Hg8SeTe7 in Pmm2 (+2.4% biaxial strain in the (001) plane, other dimensions held) was studied in PET-OMAD-S (machine-learned potential), where its strain energy equals 9.808 meV per atom and its average in-plane stress (σxx + σyy)/2 (tensile > 0) equals 1.854 GPa.

Within PET-OMAD-S (machine-learned potential), InAl5P2As4 in P3m1 (+2% [1-100] uniaxial strain, lateral dimensions fixed) is found to have a strain energy of 3.433 meV per atom and a stress along the uniaxial loading direction (positive for tension) of 2.377 GPa.

Within DFT-r2SCAN, PdCo2CrN in P4/mmm (+0.8% uniaxial deformation along [001]) (remark: doubtful: two programs disagree under PBEsol) is found to have a strain energy of 0.208 meV per atom and a stress along the uniaxial loading direction (positive for tension) of 0.802 GPa.

Hg4CdSeTe4 in Imm2 (under biaxial strain of -3% in the (001) plane, other dimensions fixed) was studied in MACE-MPA-0 (machine-learned potential), where its strain energy equals 16.11 meV per atom and its average in-plane stress (σxx + σyy)/2 (tensile > 0) equals -2.557 GPa.

Within EAM (force field), Co2ZrMg in Fm-3m (+3% (110) biaxial strain) is found to have a strain energy of 17.46 meV per atom and an average in-plane stress (σxx + σyy)/2 (tensile > 0) of 5.382 GPa.

Within MACE-MPA-0 (machine-learned potential), Hf2ZrTiO8 in C2/m (+0.5% biaxial strain in the (001) plane) is found to have a strain energy of 0.557 meV per atom and an average in-plane stress (σxx + σyy)/2 (tensile > 0) of 1.426 GPa.

GaAs5Se6Te3 in P3m1 (+3% (0001) biaxial strain) was studied in MACE-MPA-0+D3(BJ) (machine-learned potential), where its strain energy equals 9.418 meV per atom and its average in-plane stress (σxx + σyy)/2 (tensile > 0) equals 2.002 GPa.

Within PET-OMat-S (machine-learned potential), AlRe8Ti3 in P3m1 (under biaxial strain of +3% in the (0001) plane, other dimensions fixed) is found to have a strain energy of 46.66 meV per atom and an average in-plane stress (σxx + σyy)/2 (tensile > 0) of 14.19 GPa.

HgZnCd4Se5Te in Cm (+1.5% uniaxial deformation along [001]) was studied in DFT-PBEsol, where its strain energy equals 0.729 meV per atom and its stress along the uniaxial loading direction (positive for tension) equals 0.599 GPa.

Within DFT-PBEsol, alpha-strontium metasilicate (-0.5% (010) biaxial strain) is found to have a strain energy of 0.404 meV per atom and an average in-plane stress (σxx + σyy)/2 (tensile > 0) of -0.723 GPa.

pyrite-type SiN2 (+1.2% uniaxial deformation along [001]) was studied in PET-OMat-S (machine-learned potential), where its strain energy equals 2.072 meV per atom and its stress along the uniaxial loading direction (positive for tension) equals 7.294 GPa.

Bi4SSeTe4 in R3m (+1% uniaxial strain along [11-20]) was studied in r²SCAN+rVV10, where its strain energy equals 0.556 meV per atom and its stress along the uniaxial loading direction (positive for tension) equals 0.568 GPa.

Within DFT-r2SCAN, WBa2O5 in Pnma (shear strain of +2.25% between the [001] and [100] directions) is found to have a strain energy of 1.226 meV per atom and a shear stress τ of 1.127 GPa.

Within HISS, TaWMo4CuIr in Pmm2 (+3% biaxial strain in the (010) plane, other dimensions held) is found to have a strain energy of 54.42 meV per atom and an average in-plane stress (σxx + σyy)/2 (tensile > 0) of 17.61 GPa.

ordered Ni3Si0.5Ge0.5 in P4/mmm (+2% uniaxial deformation along [100]) was studied in OFR2, where its strain energy equals 2.694 meV per atom and its stress along the uniaxial loading direction (positive for tension) equals 4.594 GPa.

TlCu3Se2 in C2/m (+3% biaxial strain in the (001) plane) was studied in DFT-r2SCAN, where its strain energy equals 6.608 meV per atom and its average in-plane stress (σxx + σyy)/2 (tensile > 0) equals 1.706 GPa.

Within DFT-r2SCAN, Sn2InCuO6 in R3 (+1% uniaxial deformation along [11-20]) is found to have a strain energy of 0.694 meV per atom and a stress along the uniaxial loading direction (positive for tension) of 1.960 GPa.

NbTaScYO8 in P2 (+3% [100] uniaxial strain, lateral dimensions fixed) was studied in DFT-r2SCAN, where its strain energy equals 9.292 meV per atom and its stress along the uniaxial loading direction (positive for tension) equals 8.481 GPa.

Within PET-OMAD-S (machine-learned potential), AgCaSb in Pnma (under biaxial strain of +1.5% in the (001) plane, other dimensions fixed) is found to have a strain energy of 3.712 meV per atom and an average in-plane stress (σxx + σyy)/2 (tensile > 0) of 1.615 GPa.

Cu5AgP in P4/mmm (+2.4% (100) biaxial strain) was studied in MACE-MPA-0 (machine-learned potential), where its strain energy equals 5.012 meV per atom and its average in-plane stress (σxx + σyy)/2 (tensile > 0) equals 2.191 GPa.

CoPd5 in P-6m2 (+1.6% biaxial strain in the (0001) plane) was studied in SevenNet-0 (machine-learned potential), where its strain energy equals 6.440 meV per atom and its average in-plane stress (σxx + σyy)/2 (tensile > 0) equals 4.114 GPa.

MoTi2Ge2Si4 in C222 (+1.5% (100) biaxial strain) was studied in PET-OMAD-S (machine-learned potential), where its strain energy equals 6.473 meV per atom and its average in-plane stress (σxx + σyy)/2 (tensile > 0) equals 4.822 GPa.

Within MACE-MPA-0 (machine-learned potential), Sn2Cu3Co3 in Pmmm (-2% uniaxial deformation along [010]) is found to have a strain energy of 1.260 meV per atom and a stress along the uniaxial loading direction (positive for tension) of -1.470 GPa.

Within DFT-PBEsol, SiO2 (silicon dioxide) in I41/amd (-1% uniaxial deformation along [100]) is found to have a strain energy of 0.715 meV per atom and a stress along the uniaxial loading direction (positive for tension) of -1.134 GPa.